Calculated properties

Formula & Space group & Functional & Ionization energy [eV] \\
\hline
(01$\bar{1}$) LiCrF$_{6}$ surface & R$\bar{3}$, #148 & r2SCAN+U & 8.94 \\
(010) AgV$_{2}$O$_{6}$ surface & P$\bar{1}$, #2 & r2SCAN+U+rVV10 & 8.16 \\